## C (Fd-3m), Au on C's site, charge -2, spin 1/2, about Cs symmetry, nucleus: C with 4 C at 1.52 to 1.55 Å, 2.32 Å from the atom with the most spin, mean of 2 alike
hybrid DFT (HSE06) results
carbon-13 contact hyperfine coupling: 32.5 MHz
dipolar ¹³C hyperfine coupling constant T (A∥ = a_iso + 2T): 2.89 MHz
integrated spin magnetization in the atom's Voronoi volume: 0.025 electrons
s-projected spin magnetization within the atom's PAW sphere: 0.005 electrons
Np↑ − Np↓ in the atom's PAW sphere: 0.014 electrons

## 3C-SiC (F-43m), substitutional Ag impurity at the Si site, 3C polytype, charge -1, spin 1, about C3v symmetry, nucleus: C with 3 Si at 1.82 to 1.84 Å and 1 Ag at 2.15 Å, with the most spin, mean of 3 alike
hybrid DFT (HSE06) results
carbon-13 contact hyperfine coupling: 22.9 MHz
dipolar ¹³C hyperfine coupling constant T (A∥ = a_iso + 2T): 17.3 MHz
integrated spin magnetization in the atom's Voronoi volume: 0.378 electrons
s-projected spin magnetization within the atom's PAW sphere: 0.013 electrons
Np↑ − Np↓ in the atom's PAW sphere: 0.203 electrons